We ran SCAN+rVV10 on Si5CSn4 [R3m] and found that its density of states N(E) averaged over approximately E_F ± 0.2 eV is 0.066 states/eV per atom.
We ran PBEsol+D3(BJ) on NaGaBi [C2/m] (+3.6% shear strain between [100] and [010]) and found that its density of states N(E) averaged over approximately E_F ± 0.2 eV is 0.107 states/eV per atom.
When Th2CrSnN2As2 [P-4m2] is calculated with r²SCAN, the density of states N(E) averaged over approximately E_F ± 0.2 eV is 0.372 states/eV per atom, the spin polarization near the Fermi level is -43.78 % and the maximum spin magnetic moment on a single atom is 3.837 μB.
We ran MVS on PdNiAu6 [I4/mmm] and found that its density of states N(E) averaged over approximately E_F ± 0.2 eV is 0.440 states/eV per atom.
When Sr2Ni6Sn [C2/m] (-1% uniaxial strain along [100]) is calculated with MGGAC, the density of states N(E) averaged over approximately E_F ± 0.2 eV is 0.784 states/eV per atom.
When Rh2NiPtAl4 [Amm2] (at 10 GPa) is calculated with GGA-PBEsol (remark: doubtful: the average over energy may be far from the value at the Fermi level itself, and can even change the other way), the density of states N(E) averaged over approximately E_F ± 0.2 eV is 0.354 states/eV per atom.
When BaPbTa2O6 [P4/mmm] (-1% biaxial strain in the (001) plane) is calculated with MS2, the density of states N(E) averaged over approximately E_F ± 0.2 eV is 0.332 states/eV per atom.
When Ta2Se3 [P2_1/m] (+1.5% biaxial strain in the (100) plane) is calculated with GGA-PBEsol, the density of states N(E) averaged over approximately E_F ± 0.2 eV is 0.421 states/eV per atom, the energy relative to the unstrained structure is 5.014 meV per atom and the mean biaxial stress (tension positive) is 2.606 GPa.
When La3ZrIr2Rh2 [P4mm] (on the lattice of Y3ZrIr2Rh2) is calculated with optPBE-vdW, the density of states N(E) averaged over approximately E_F ± 0.2 eV is 0.560 states/eV per atom.
We ran BEEF-vdW on Co3NiGa2 [P-3m1] and found that its density of states N(E) averaged over approximately E_F ± 0.2 eV is 0.809 states/eV per atom, its spin polarization near the Fermi level is -25.35 % and its maximum spin magnetic moment on a single atom is 0.808 μB.
When NbO2 [Fmm2] is calculated with rVV10, the density of states N(E) averaged over approximately E_F ± 0.2 eV is 0.552 states/eV per atom and the mean Fermi velocity ⟨v_F⟩ is 2.512 10⁵ m/s.
When TiRhCoZn [F-43m] is calculated with HSE, the density of states N(E) averaged over approximately E_F ± 0.2 eV is 0.074 states/eV per atom, the VRH shear modulus G is 110.8 GPa, the Young's modulus (Voigt–Reuss–Hill average) is 281.6 GPa, the stiffness matrix element C11 is 328.5 GPa, the stiffness matrix element C12 is 143.6 GPa and the stiffness matrix element C44 is 125.0 GPa.
When WMoAuAl5 [Pmm2] is calculated with r2SCAN+D3(BJ)+SOC, the density of states N(E) averaged over approximately E_F ± 0.2 eV is 0.167 states/eV per atom.
We ran revTPSS on La2LuScGa4 [P4/mmm] and found that its density of states N(E) averaged over approximately E_F ± 0.2 eV is 0.591 states/eV per atom.
We ran r2SCAN+D3(BJ)-ATM+SOC on NbPd2 [Immm] and found that its density of states N(E) averaged over approximately E_F ± 0.2 eV is 0.595 states/eV per atom and its mean Fermi velocity ⟨v_F⟩ is 5.629 10⁵ m/s.
When Ca2Pt2Zn [Immm] is calculated with vdW-DF3-opt2, the density of states N(E) averaged over approximately E_F ± 0.2 eV is 0.408 states/eV per atom.
When VFe3 [I4/mmm] is calculated with WC (remark: doubtful), the density of states N(E) averaged over approximately E_F ± 0.2 eV is 0.739 states/eV per atom, the mean Fermi velocity ⟨v_F⟩ is 3.729 10⁵ m/s, the spin polarization near the Fermi level is -40.74 % and the maximum spin magnetic moment on a single atom is 2.267 μB.
We ran SG4 on La4Ir3Zn [Pmm2] (+4.5% uniaxial strain along [100], other dimensions held) and found that its density of states N(E) averaged over approximately E_F ± 0.2 eV is 0.680 states/eV per atom, its energy relative to the unstrained structure is 15.14 meV per atom and its stress along the uniaxial loading direction (positive for tension) is 4.475 GPa.
We ran GGA-PBEsol on Fe5Al [C2/m] (spins ferromagnetic) and found that its density of states N(E) averaged over approximately E_F ± 0.2 eV is 0.836 states/eV per atom, its spin polarization near the Fermi level is 18.21 % and its maximum spin magnetic moment on a single atom is 2.119 μB.
We ran TM on SrHgIn3 [I4mm] (on the lattice of SrCuIn3) and found that its density of states N(E) averaged over approximately E_F ± 0.2 eV is 0.269 states/eV per atom.
When VNb9 [P4/mmm] is calculated with MS-B86bl, the density of states N(E) averaged over approximately E_F ± 0.2 eV is 1.613 states/eV per atom.
We ran GGA-PBEsol on FeCoPt6 [I4/mmm] and found that its density of states N(E) averaged over approximately E_F ± 0.2 eV is 1.084 states/eV per atom, its spin polarization near the Fermi level is 2.76 % and its maximum spin magnetic moment on a single atom is 2.982 μB.
When LaNi4Si [Cmmm] is calculated with HSE, the density of states N(E) averaged over approximately E_F ± 0.2 eV is 0.404 states/eV per atom.
We ran rVV10 on PaRu2In [Fm-3m] (+1.6% biaxial strain in the (001) plane) (remark: doubtful: the average over energy may be far from the value at the Fermi level itself, and can even change the other way) and found that its density of states N(E) averaged over approximately E_F ± 0.2 eV is 0.871 states/eV per atom and its mean Fermi velocity ⟨v_F⟩ is 1.645 10⁵ m/s.
When Y2Sn3Si2 [C2/m] is calculated with GGA-PBEsol, the density of states N(E) averaged over approximately E_F ± 0.2 eV is 0.464 states/eV per atom, the VRH shear modulus G is 26.00 GPa, the Young's modulus (Voigt–Reuss–Hill average) is 69.22 GPa, the isotropic Poisson ratio (VRH) is 0.331, the longitudinal sound speed in the polycrystalline material is 4.089 km/s and the polycrystalline transverse sound velocity is 2.054 km/s.
We ran PBEsol+D3(BJ) on half-Heusler MgCuSb (-1.5% biaxial strain in the (001) plane) and found that its density of states N(E) averaged over approximately E_F ± 0.2 eV is 0.129 states/eV per atom and its energy relative to the unstrained structure is 4.387 meV per atom.
When Zn8AlGa [C2/m] is calculated with r2SCAN-L, the density of states N(E) averaged over approximately E_F ± 0.2 eV is 0.292 states/eV per atom.
We ran GGA-PBEsol on W5Al2C3 [R-3m] and found that its density of states N(E) averaged over approximately E_F ± 0.2 eV is 0.615 states/eV per atom.
We ran mBEEF on Hf2Ru2SiGe3 [Amm2] and found that its density of states N(E) averaged over approximately E_F ± 0.2 eV is 0.291 states/eV per atom.
When Sn3Ga [Pm-3m] is calculated with AM05, the density of states N(E) averaged over approximately E_F ± 0.2 eV is 0.533 states/eV per atom.
We ran r²SCAN on Ni2Se3 [R-3] (on the lattice of V2Se3) and found that its density of states N(E) averaged over approximately E_F ± 0.2 eV is 0.676 states/eV per atom.
When Ta3Sn [Pm-3n] (at 2 GPa) is calculated with r2SCAN-L, the density of states N(E) averaged over approximately E_F ± 0.2 eV is 1.117 states/eV per atom.